DFT results

At the r2SCAN meta-GGA level, YScIn2N4 (R-3m) shows a formation enthalpy of -1.01 eV per atom. At the BEEF-vdW level, Ti2Pt (I4/mmm) shows a formation enthalpy of -0.67 eV per atom. At the DFT (PBEsol) level, MgZnSiS4 (Imma) shows a formation enthalpy of -0.80 eV per atom. According to HSE06 hybrid DFT, Al3PAs2 (I-4m2) has a formation enthalpy of -0.66 eV per atom. According to PBEsol+D3(BJ), BaAgGe (P4/nmm) (remark: doubtful: it includes the strain energy of another functional's geometry) has a formation enthalpy of -0.36 eV per atom. At the DFT (PBEsol) level, RbBaSrO6Br (R3m) shows a formation enthalpy of -1.35 eV per atom. According to r2SCAN meta-GGA, Mg2ScPd3 (P4/mmm) has a formation enthalpy of -0.80 eV per atom. At the WC level, ZrNi2P2 (I4/mmm) shows a formation enthalpy of -0.95 eV per atom. At the HSE06+D3(BJ) level, In2Sb2Te5Se (Pm) shows a formation enthalpy of -0.28 eV per atom. At the RPA@r2SCAN level, VAu (P4/mmm) shows a formation enthalpy of 0.04 eV per atom. According to SevenNet-l3i5 (machine-learned potential), AlPO3Se (P1) has a formation enthalpy of -2.00 eV per atom. At the AM05 level, Ti5Ru3 (P4/mmm) shows a formation enthalpy of -0.57 eV per atom. At the DFT-LDA level, Y2Ga2AlN5 (R-3m) (remark: doubtful: it includes the strain energy of another functional's geometry) shows a formation enthalpy of -1.17 eV per atom. At the MACE-MPA-0 (machine-learned potential) level, LuInB2O6 (R-3) shows a formation enthalpy of -2.76 eV per atom. According to SevenNet-l3i5 (machine-learned potential), Li2CuGaF6 (C2/m) has a formation enthalpy of -2.44 eV per atom. At the SCAN+rVV10 level, Hf2CoP (Amm2) (remark: doubtful: it includes the strain energy of another functional's geometry) shows a formation enthalpy of -0.93 eV per atom.